First-principles data

At the r2SCAN+SOC level, monoclinic Ta3Nb4VC5N3 (Cm) (remark: doubtful: it includes the strain energy of another functional's geometry) shows a formation energy referenced to the Cm phases of Ta3Nb4VN8 and Ta3Nb4VC8 of -14.14 meV atom⁻¹.
According to RPBE, monoclinic Ta3Nb4VC6N2 (Cm) (remark: doubtful: it includes the strain energy of another functional's geometry) has a formation energy referenced to the Cm phases of Ta3Nb4VN8 and Ta3Nb4VC8 of -8.451 meV atom⁻¹.